{"compound": "ScAlO3", "space_group": "R32", "method": "r²SCAN", "remark": "without LO-TO splitting", "top zone-centre optical mode [cm-1]": 695}
{"compound": "ScGaAlN3", "space_group": "P3m1", "method": "MACE-MPA-0+D3(BJ) (machine-learned potential)", "C44 [GPa]": 106.6, "polycrystalline Poisson's ratio ν (Hill average)": 0.278, "longitudinal wave velocity of the polycrystalline aggregate [km/s]": 8.748, "aggregate shear-wave velocity VS [km/s]": 4.852, "Debye temperature from elastic constants [K]": 754.5}
{"compound": "Zr3Nb2O10", "space_group": "C2/m", "method": "GGA-PBEsol", "average Nb-site bond length (7 nearest neighbors) [Å]": 2.149}
{"compound": "dyscrasite (Ag3Sb)", "space_group": "Pmm2", "method": "GGA-PBEsol", "density of states N(E) averaged over approximately EF ± 0.2 eV [states/eV per atom]": 0.282, "average Fermi velocity [10⁵ m/s]": 9.551}